Cd substituting for Ga (next to 1 Ga, 1 S and 2 Te) in a sheet of Ga2TeS (1 in 16) was studied in r2SCAN, where its WF equals 5.60 eV.